Calculated properties

DFT-r2SCAN gives Am4NiCu3 (space group #6) an average net Bader charge per Am atom of 0.87 e, an average net Bader charge per Ni atom of -0.99 e and an average net Bader charge per Cu atom of -0.83 e.